r²SCAN predicts that an O atom (bonded to 1 In, 1 Ga and 1 Zn; 1.77 Å from the defect) at an O vacancy (charge +2; the missing O was bonded to 2 Ga and 1 Zn; nearest metals Zn at 2.1 Å, Ga at 2.3 Å, Ga at 2.8 Å, Zn at 3.1 Å and In at 3.1 Å) in amorphous In-Ga-Zn-O (In:Ga:Zn = 2:1:2) (remark: not checked against measurements; a learned potential made the glass; without the cell's charged background, about 0.2 eV higher per unit of positive charge; with the core hole its sign may differ) has an initial-state O 1s core-level binding energy shift relative to the O average in the defect-free film of 0.00 eV and a defect-induced initial-state shift in the O 1s binding energy of the same atom of 0.04 eV.
ωB97M-V//r2SCAN+rVV10 gives the reaction Si-H* + GeH4 → Si-GeH3* + H2 on H/Si(100)-(2×1) at one H per dimer atom (1.18 nm² surface unit cell) (remark: r2SCAN+rVV10 missed its lab check on barriers; a lower path may exist) a reaction barrier from the adsorbed state of 2.82 eV and a saddle-point energy relative to the isolated reactants of 2.56 eV.